Crystal & Space group & System & Method & Result \\
\hline
AlCo$_{4}$Mn$_{2}$Ge & P4/mmm & uniaxially strained by +3% along [001], zero transverse strain & LDA & electronic density of states near the Fermi level (within about 0.2 eV) 0.448 states/eV per atom; spin polarization near the Fermi level 89.83 %; maximum atom-resolved spin moment 2.770 μ_B \\
Mo4CoRh & F-43m & on the lattice of Cr4CoRh & PBEsol & electronic density of states near the Fermi level (within about 0.2 eV) 0.655 states/eV per atom; modulus of rigidity (Hill average) 178.6 GPa; E$_{VRH}$ 490.8 GPa; elastic stiffness c11 880.8 GPa; elastic stiffness c12 536.9 GPa; elastic stiffness c44 183.1 GPa \\
PbAu$_{3}$La$_{4}$ & Pmm2 & - & WC & electronic density of states near the Fermi level (within about 0.2 eV) 0.964 states/eV per atom \\
Cr$_{3}$Si & Pm$\bar{3}$n & under biaxial strain of +1% in the (001) plane & AM05 & electronic density of states near the Fermi level (within about 0.2 eV) 0.693 states/eV per atom; strain energy per atom 3.715 meV per atom; mean in-plane stress σ$_{∥}$ (positive = tensile) 5.536 GPa \\
AlHf$_{4}$C$_{2}$Se & P$\bar{6}$m2 & - & rSCAN & electronic density of states near the Fermi level (within about 0.2 eV) 0.180 states/eV per atom \\
Pd$_{5}$GeP & P4/mmm & at the lattice parameters of Pd$_{5}$SnP & PBEsol & electronic density of states near the Fermi level (within about 0.2 eV) 0.462 states/eV per atom; modulus of rigidity (Hill average) 44.07 GPa; E$_{VRH}$ 120.2 GPa; elastic stiffness c11 199.9 GPa; elastic stiffness c12 147.8 GPa; elastic stiffness c13 104.1 GPa \\
RuTl$_{2}$Cl$_{2}$Br$_{4}$ & C2/m & under biaxial strain of -1.5% in the (010) plane & r2SCAN & electronic density of states near the Fermi level (within about 0.2 eV) 0.172 states/eV per atom; spin polarization near the Fermi level -99.65 %; maximum atom-resolved spin moment 1.502 μ_B; strain energy per atom 1.328 meV per atom; mean in-plane stress σ$_{∥}$ (positive = tensile) -0.406 GPa \\
PtCo$_{2}$ & P$\bar{3}$m1 & under biaxial strain of -1% in the (0001) plane & PBEsol+SOC & electronic density of states near the Fermi level (within about 0.2 eV) 0.852 states/eV per atom; maximum atom-resolved spin moment 1.735 μ_B; magnitude of the largest atomic orbital magnetic moment 0.084 μ_B \\
Nb3B4 & Immm & - & vdW-DF-cx & electronic density of states near the Fermi level (within about 0.2 eV) 0.296 states/eV per atom \\
Ga$_{4}$AuAgPt$_{2}$ & Pm & - & vdW-DF2 & electronic density of states near the Fermi level (within about 0.2 eV) 0.272 states/eV per atom \\
AlMg & C2/m & at the lattice parameters of MgGa & TPSS & electronic density of states near the Fermi level (within about 0.2 eV) 0.446 states/eV per atom \\
ZnHg$_{2}$SnTe$_{4}$ & R3m & - & optPBE-vdW & electronic density of states near the Fermi level (within about 0.2 eV) 0.308 states/eV per atom \\